Computed values

At the PBE level, hexagonal GaInO3 in P6_3/mmc (-2% equibiaxial strain in (0001)) shows a m_h* (harmonic average over directions) of 1.710 m_0.
According to r2SCAN, GeSiO4 in Fmmm (8 GPa) has a conduction-band effective mass of 0.58 m_0.
According to TPSS, NiCoGeSi in Pmn2_1 has a density of states N(E) averaged over approximately E_F ± 0.2 eV of 0.332 states/eV per atom.
At the LDA level, Ga2NCl in P3m1 (remark: doubtful: it includes the strain energy of another functional's geometry) shows an E_form of -0.55 eV atom⁻¹.
According to r2SCAN, GaAl4As5 in Cm (-2% uniaxial strain along [001]) has a calculated band gap of 1.62 eV.
At the PBE level, In3Al2As3Bi2 in R3m shows an E_form of -0.12 eV atom⁻¹.
At the PBE level, MnFe2Si in Fm-3m shows a density of states N(E) averaged over approximately E_F ± 0.2 eV of 0.984 states/eV per atom, a mean Fermi velocity ⟨v_F⟩ of 1.344 10⁵ m/s, a spin polarisation of the electronic states near the Fermi level of 97.55 % and a maximum spin magnetic moment on a single atom of 2.398 Bohr magnetons.
At the PET-OMat-S (machine-learned potential) level, W2CoGe3Si3 in I4mm shows a Hill-averaged shear modulus G_H of 71.99 GPa, an E_VRH of 189.9 GPa, an elastic constant C11 of 274.5 GPa, an elastic constant C12 of 127.7 GPa, an elastic constant C13 of 100.2 GPa and an elastic constant C33 of 374.2 GPa.